First-principles data

Mo (molybdenum) in Im-3m, suspended (100)-oriented film, 0.16 nm in thickness,, 1 atomic layer by RPBE on rescaled r2SCAN geometries (remark: the relaxation wasn't fully converged) -> largest atomic moment, m_max 2.93 μB, sum of local magnetic moments per 1-atom cell 2.93 μB
Nb in Im-3m, free-standing 0.65 nm diameter [100] nanowire, 6 atoms per repeat by RPBE on rescaled r2SCAN geometries (remark: functionals differ widely on its moments; its moments gain little, and may vanish with more k-points) -> largest atomic moment, m_max 0.00 μB